First-principles data

Ni2InSb (Pmn21) was studied in RPBE, where its volume equals 17.4 Å³/atom.
Within GGA-PBEsol, orthorhombic TiMoAl$_{2}$ (Pmmm) (at 3 GPa) is found to have a volume of 15.0 Å³/atom.
Within HSE03, trigonal CdSb$_{4}$Te$_{7}$ (P$\bar{3}$m1) (on the lattice of GeSb4Te7) is found to have a calculated band gap of 0.27 eV.
As measured, ZrO2 (phase not stated) has a formation enthalpy of -1100.8 kJ/mol (298 K). Within DFT-LDA, orthorhombic zirconium oxide (Pca2$_{1}$) (remark: doubtful: it includes the strain energy of another functional's geometry) is found to have an energy of formation of -3.82 eV/atom.
Within GGA-PBE, rhombohedral NaBiH$_{6}$ (R$\bar{3}$) (-1.5% biaxial strain in the (0001) plane) (remark: doubtful) is found to have a volume of 13.7 Å³/atom.
Within DFT-LDA, orthorhombic PdFePt$_{2}$Ni$_{4}$ (Pmmm) is found to have a net moment of 0.73 μB/atom.
hexagonal boron nitride (at 4.5 GPa) was studied in GGA-PBE, where its mean electron mass equals 0.41 m_e.
Within r²SCAN+D3(BJ), InGa7Se8 (P3m1) is found to have a lattice constant a of 3.785 Å, a lattice constant c of 32.36 Å, a density of 5.107 g/cm³, a mean distance to the nearest neighbour of 2.469 Å, a shortest distance from In to its first shell of neighbours of 2.593 Å and a longest distance from In to its first shell of neighbours of 2.607 Å.